## CoAsP [P21/c]
HSE06 results
calculated density: 6.638 g/cc
average distance from each atom to its closest neighbor: 2.230 Å
a-axis lattice constant: 5.680 Å
b-axis lattice constant: 5.658 Å
cell length c: 5.700 Å
angle β between the conventional lattice vectors a and c: 115.8 deg

## palladium nickel telluride Pd2NiTe2 [Ibam, no. 72], (010) facet, 22.5 Å film
BEEF-vdW results
work function Φ: 4.7 eV

## lead tin telluride Pb5SnTe6 [C2/m, no. 12], (010) facet, 20.4 Å film
r2SCAN results
ionization energy: 4.6 eV

## Sc-Pt-Al compound Sc3Pt2Al [Immm, no. 71], (100) facet, 5.3 Å film
r2SCAN results
surface energy per unit area: 1.5 J m⁻²